Calculated properties

amorphous In-Zn-O with In:Zn = 1:2, Zn atom (with a share of the trapped electrons; neighbours O at 1.92, 1.98 and 2.10 Å; nearest metal Zn at 2.39 Å; 1.83 Å from the defect) at an O vacancy (charge 0; the missing O was bonded to 1 In and 3 Zn; nearest metals Zn at 1.7 Å, Zn at 1.8 Å, In at 2.2 Å, Zn at 2.7 Å and In at 3.0 Å) | r2SCAN ΔSCF (remark: not checked against measurements; a learned potential made the glass; it may ionize in a larger cell; includes a lasting rearrangement of the glass) | Zn 2p chemical shift in binding energy, referenced to the average of all Zn sites in the defect-free film: -0.17 eV
reaction SiH3CH3* → CH3* + SiH3* on Ni/Si-terminated NiSi(111) precovered with 5.2 CH3 per nm², slab cell with a surface area of 1.16 nm² | harmonic transition-state theory on RPBE//rev-vdW-DF2 (remark: the barrier may be too high, as the path starts above the reactants' lowest state; the layer rearranges into a higher form than its reference, and a lower one may exist; the reactant is unbound in this method, so this means little) | log₁₀ of the forward rate constant kf (s⁻¹) at 200 °C: -16.1 | log₁₀ of the forward rate constant kf (s⁻¹) at 300 °C: -11.6 | log₁₀ of the forward rate constant kf (s⁻¹) at 400 °C: -8.5
monoclinic gallium oxide, Be-on-Ga substitution complexed with a Ca-on-Ga substitution, charge -1, spin 1/2, on the Ga site with 4 O at a mean 1.84 Å and the Ga site with 6 O at a mean 2.00 Å, about C1 symmetry, nucleus: O with 1 Be at 1.73 Å, 1 Ga at 2.06 Å and 1 Ca at 2.33 Å, with the most spin | HSE06 | ¹⁷O principal hyperfine coupling constant (smallest in magnitude): 77.5 MHz | intermediate-magnitude principal value of the ¹⁷O hyperfine tensor: 80.2 MHz | ¹⁷O A-tensor eigenvalue of largest magnitude: -301 MHz | core correction A1c to the ¹⁷O Fermi-contact hyperfine coupling: 107 MHz
(N2)_i in a-InZnO (In:Zn = 5:1), mean of void-adjacent sites | HSE06 (relaxed in HSE06) (remark: a learned potential made the glass; not checked against measurements; a lower hop is often missed; one hop doesn't show how mobile it is) | lowest Em (single N2 hop, q = 0): 1.77 eV
α-cristobalite SiO2(101) surface with 4.9 single silanol groups/nm², reaction O-InMe2* + tBuOH → O-InMe(OtBu)* + CH4 (co-reactant's ligand exchange; following O-H* + InMe3 → O-InMe2* + CH4; the grafted In is bonded to one O and one OH of the surface), A_cell = 1.63 nm² | HSE06-D3(BJ)//r2SCAN+rVV10 with a ωB97M-V cluster correction (remark: not checked against measurements) | ΔE_ads of the pre-reaction complex (negative when bound): -1.03 eV | overall reaction energy ΔE (isolated reactants → isolated products): -1.06 eV | reaction energy ΔEr before product desorption, referenced to the separated reactants: -1.23 eV | desorption energy of the gas-phase product: 0.17 eV
zinc-blende gallium arsenide [F-43m, No. 216], As-on-Ga antisite complexed with a Mg-on-Ga substitution, global-minimum configuration found for each charge state | HSE06 | V_rel (q = +1, EF = VBM): 11.3 Å^3 | defect relaxation volume in charge state +1 at EF = E_CBM: 30.0 Å^3 | biaxial strain coefficient of the defect formation energy ((001) plane, tensile positive), lowest value over all orientations, charge state +1, Fermi energy at the valence-band edge: -64 meV/% | biaxial strain coefficient of the defect formation energy ((001) plane, tensile positive), highest value over all orientations, charge state +1, Fermi energy at the valence-band edge: -56 meV/% | lowest slope of formation energy vs. tensile strain among defect orientations, uniaxial stress along [110], charge +1, Fermi level at the valence band maximum: -31 meV/% | maximum strain derivative of the defect formation energy over orientations, uniaxial tension along [110], charge state +1, Fermi level at the VBM: -26 meV/%
interstitial H atom in the vicinity of the a-Al2O3/a-SiO2 interface, depth of 3.0 Å in amorphous Al2O3 from interface 1, 1 O neighbor(s) in charge state +1, 2 Al neighbor(s) in charge state -1 | HISS (remark: one site in one model; shallow levels aren't counted; its depth differs with its charge) | lowest-formation-energy charge state with the Fermi level at the valence band edge of amorphous Al2O3: 1 e | defect charge state with the Fermi level at the conduction band edge of amorphous Al2O3: -1 e
gaseous HONO, name: nitrous acid | binary-encounter-Bethe (BEB) theory on G0W0 levels//ωB97X-D3(BJ) (remark: not checked against measurements) | ⟨σ_ion v⟩ for Maxwellian electrons at kT_e = 2 eV: 3.7e-17 m³/s | ⟨σ_ion v⟩ for Maxwellian electrons at kT_e = 3 eV: 4.1e-16 m³/s | ⟨σ_ion v⟩ for Maxwellian electrons at kT_e = 5 eV: 3.6e-15 m³/s | ⟨σ_ion v⟩ for Maxwellian electrons at kT_e = 10 eV: 2.4e-14 m³/s
Mo3Al [Pm-3n], free-standing 0.44 nm diameter [110] nanowire, 7 atoms per repeat, as Al2Mo5 | RPBE on rescaled r2SCAN geometries (remark: this method missed its lab check on elements' work functions; counted from a Fermi level inside its gap) | work function Φ: 3.68 eV
bare amorphous InGaZnO4, band of the symmetric C-H stretch of CH3 bonded to two Zn (one mode per cell) at the reacting site after the step AlMe2* → AlMe* + Me* (earlier: AlMe3 monomer dissociates at its bond to Me), 1.2 nm² cell | r2SCAN+rVV10 (remark: one small patch, and a learned potential made the glass; the product may have lower forms) | ⟨d⟩ of the stretching bonds: 1.098 Å | Cartesian harmonic force constant k coupling the two atoms along their bond: 29.3 eV/Å²
nitrogen vacancy near the Al2O3/Al0.25Ga0.75N(0001) interface, 6.1 Å inside Al0.25Ga0.75N from its N-polar (000-1) interface with Al2O3 (interface 2), bonded to 4 Ga | HSE06 (remark: one site in one model; not converged with the cell's size; this method missed its lab check) | E(+3/+1) − EV, with EV of Al0.25Ga0.75N: 0.99 eV | E_CBM(Al0.25Ga0.75N) − ε(+3/+1): 2.73 eV | (+3/+1) charge transition level above the a-Al2O3 VBM: 2.04 eV | E_CBM(a-Al2O3) − ε(+3/+1): 3.40 eV
wurtzite aluminum nitride [P63mc, No. 186], Co-on-Al substitution, charge -1, spin 3/2, about C3v symmetry, nucleus: N with 3 Al at 1.84 Å and 1 Co at 2.03 Å, 2.03 Å from the atom with the most spin | r2SCAN on HSE06 geometries | ¹⁴N nuclear quadrupole coupling constant: 0.39 MHz | site spin magnetisation (Voronoi-cell integration): 0.075 electrons
Hf0.5Zr0.5O2:Sr (Pca2₁, 3.12% cation-site substitution, 1.56% of O sites vacant for charge balance), ε = -2% (biaxial), (001) film, Zr16Hf15SrO63 SQS supercell, uniform P reversal, spacer and polar layers trading places | r2SCAN+rVV10 (remark: this method missed its lab check; real films switch at far lower fields) | homogeneous-switching coercive field from the path's steepest slope, forward: 12.1 MV/cm | Ec,int from the path's maximum slope, backward direction: 10.5 MV/cm
BN [F-43m], C on B's site, net spin 1 μB at charge 0 and 0 μB at charge -1 | DD-r2SCAN + one-dimensional multiphonon theory with HSE06 coupling (remark: one charge is never the lowest (negative U); from an extrapolated curve; other routes probably dominate; such values missed their lab check badly, and real capture can be far faster) | hole-capture cross section of the -1 charge state at 300 K, direct multiphonon process: 3.9e-18 cm²
H-terminated Si(111) (one H per top-layer Si atom), B atom (bonded to 4 H, and to Si of the surface) of intact adsorbed BH3, adsorbed at a surface density of 0.87 × 10¹⁴ per cm² | HSE06 ΔSCF on r2SCAN+rVV10 geometries (remark: its lab check passed, but had no case like this) | B 1s core ionization energy (relative to the vacuum level of the surface with no adsorbate, calibrated using one experimental peak): 192.74 eV
NH3* → NH2* + H* on Ru/Si-terminated CsCl-type RuSi(110) with 6.2 N/nm² preadsorbed, slab cell with a surface area of 0.97 nm² | r2SCAN+rVV10//rev-vdW-DF2 (remark: the same calculation in rev-vdW-DF2 missed its lab check on clean surfaces' barriers; the surface itself rearranges; any barrier to entering the layer is left out) | apparent activation energy relative to the gas-phase reactant: 0.08 eV
an intermediate of the gas-phase ligand exchange Ru(CH3)Cp(CO)2 + Al(CH3)3 → Ru(CH3)2(CO)2 + Al(CH3)2Cp, singlet, with both the old and the new bonds | ωB97X-D3(BJ) | ΔS with respect to the free reactants at 298 K and 1 bar: -198.9 J/(mol K) | ruthenium–aluminum interatomic distance for the additional bond joining the reactants: 2.51 Å | Ru-Al Mayer bond order (extra bond between the reactants): 0.28 | ruthenium–carbon interatomic distance for the additional bond joining the reactants: 2.35 Å | Ru-C Mayer bond order (extra bond between the reactants): 0.39 | Hirshfeld group charge Q of the atoms originating from the first reactant: 0.00 e
bare Mo(110), ordered monolayer of the thiol C11H25NS (R-SH → RS* + ½ H2, R = 11-aminoundecyl), 4.09 molecules per nm², 2 per cell | BEEF-vdW on rev-vdW-DF2 geometries (remark: this kind of calculation missed its lab check; such changes were mostly too negative) | work function shift ΔΦ on coating: -2.28 eV
Ta at an Ru site in a-Ru72B28, mean value over the sites sampled | r2SCAN (remark: this method missed its lab check; a learned potential made the glass; some hops differ from the host atom's; only 2 sites gave a value; sites were chosen for an easy hop of the host's atom) | vacancy-hop activation energy relative to Ru self-diffusion (migration barrier difference minus binding energy): -0.43 eV
bare C54-TiSi2(001), Cl atom (in Cl4Ta; bonded to Ta) of reacted TaCl5 (split into Cl4Ta (on Si and Ti) and Cl (on Ti)), coverage 0.64 per nm² | PBEsol ΔSCF on r2SCAN+rVV10 geometries (remark: not checked against measurements; the thin slab distorts; the surface is metastable, as it has a lower form; other products may be lower) | ΔEB(Cl 2p3/2) + Φ(adsorbate-free surface), relative to the average over 5 Cl bonded to Ta in gaseous TaCl5: -3.28 eV
tetragonal germanium dioxide, W-on-Ge substitution, charge +1, spin 1/2, about D2h symmetry, nucleus: O with 3 Ge at 1.87 to 1.91 Å, 4.42 Å from the atom with the most spin, mean of 8 alike | r2SCAN on HSE06 geometries (remark: in a test radical the isotropic part was over 25% off the all-electron value) | isotropic part of the ¹⁷O hyperfine tensor: -1.13 MHz | electron–nuclear dipolar coupling constant T for ¹⁷O (A∥ = A_iso + 2T): -0.45 MHz
gas-phase dissociative electron attachment e⁻ + SbH2(NHtBu) → SbH2⁻ + NHtBu | ωB97M-V//ωB97X-D3(BJ) (remark: not checked against measurements) | 0 K thermochemical threshold energy: 1.00 eV
ligand-exchange equilibrium [NbO(H2PO4)(OH)2(H2O)2] + H3PO4 ⇌ [NbO(H2PO4)2(OH)(H2O)2] + H2O in water, ligand, in any protonation state: phosphate | r2SCAN-D4/SMD//B3LYP-D4 with 12 explicit outer waters (remark: not checked against measurements, and ωB97M-V/SMD's mean absolute error on binding constants is 2.5 log units) | log_10 K (25 °C): 2.3
the gas-phase insertion RuCl2(CO)3 + SiCl2 → Ru(SiCl3)Cl(CO)3 | transition-state theory with Eckart tunneling on ωB97M-V//ωB97X-D3(BJ) (ωB97X-V for some structures) (remark: this method missed its lab check on rates; in ωB97M-V at 300 °C it's limited by collisions, so only an upper bound; overstated, as the saddle lies below the reactants; may be far slower at low pressure) | log10 k at 100 °C (high-pressure limit, k in cm³ molecule⁻¹ s⁻¹): -9.6 | log10 k at 200 °C (high-pressure limit, k in cm³ molecule⁻¹ s⁻¹): -9.5 | log10 k at 300 °C (high-pressure limit, k in cm³ molecule⁻¹ s⁻¹): -9.5 | log10 k at 400 °C (high-pressure limit, k in cm³ molecule⁻¹ s⁻¹): -9.5
tantalum diboride [P6/mmm, No. 191], V_Ta–C complex | r2SCAN (remark: not checked against measurements; the real crystal is probably full of vacancies, unlike this ideal one) | log10 of the vacancy concentration per host atom required to trap 50% of the C at 100 °C: -14.4 | log10 of the vacancy concentration per host atom required to trap 50% of the C at 400 °C: -8.5 | log10 of the vacancy concentration per host atom required to trap 50% of the C at 800 °C: -5.7
surface reaction HCOOH* → HCO* + OH* on Ru(10-15) precovered with 1.8 PhEt/nm², 1.69 nm² cell, PhEt: ethylbenzene | optB88-vdW//rev-vdW-DF2 (remark: the same calculation in rev-vdW-DF2 missed its lab check on clean surfaces' barriers; an adsorbed state may be short-lived) | activation energy from the adsorbed reactant: 0.23 eV
sapphire (alumina), C-on-Al substitution, total spin moment of 0 μB in the +1 charge state and 1 μB in the 0 charge state | DD-r2SCAN | E(1+/0) - E_VBM: 5.69 eV | E_CBM - E(1+/0): 4.46 eV
otherwise adsorbate-free Ge(001)-(2×1), reaction SbH2* → SbH* + H* (decomposition of an adsorbed fragment; the group's H moves to a surface Ge atom that is bonded to its site, and its Sb atom bonds to a surface Ge atom that is bonded to its site) at neighbouring atoms of two dimers in one row (Ge-SbH2 and Ge-H), in-plane supercell area 2.56 nm² | rev-vdW-DF2//r2SCAN+rVV10 (remark: r2SCAN+rVV10 missed its lab check on barriers; a state with two lone dangling bonds may have a lower, spin-polarized form) | highest minimum-to-saddle barrier: 0.15 eV | activation energy of the reverse step, largest rise from a minimum to a saddle: 0.43 eV
*O3 → *O2 + *O on CO*-precovered Ir(111), 7.8 CO* nm⁻², slab cell with a surface area of 1.03 nm² | harmonic transition-state theory on r2SCAN+rVV10//rev-vdW-DF2 (remark: the same calculation in rev-vdW-DF2 missed its lab check on clean surfaces' barriers; the layer rearranges into a higher form than its reference, and a lower one may exist; no saddle, as the path falls straight to the products) | log10 of the reverse rate constant in s⁻¹ at 300 °C, per site at unit coverages: -5.1 | log10 of the reactive sticking coefficient at 300 °C, neglecting site blocking by the layer: 0.0
amorphous In-Ga-O with In:Ga = 3:1, In atom (bonded to 5 O at 2.02 to 2.27 Å), quenched structure 6, no defects | HSE06 on r2SCAN geometries (remark: such values missed their lab check, which had only other elements; a learned potential made the glass) | indium-115 quadrupolar coupling C_Q: -303 MHz
gaseous GaEtCl2, name: dichloro(ethyl)gallium | binary-encounter-Bethe (BEB) theory on G0W0 levels//ωB97X-D3(BJ) (remark: this method missed its lab check) | total electron-impact ionization cross section at the peak: 15.3 Å²
amorphous VN | r2SCAN (remark: not checked against measurements; a learned potential made the glass) | density: 5.51 g/cm³ | rough bulk modulus: 230 GPa